Cu6PbWSe8 [F-43m]
functional: PET-OMAD-S (machine-learned potential)
Voigt–Reuss–Hill shear modulus: 17.39 GPa
Young's modulus E in the Hill approximation: 46.79 GPa
elastic constant C$_{11}$: 65.44 GPa
elastic constant C$_{12}$: 43.05 GPa
elastic constant C$_{44}$: 23.36 GPa
isotropic Poisson ratio (VRH): 0.346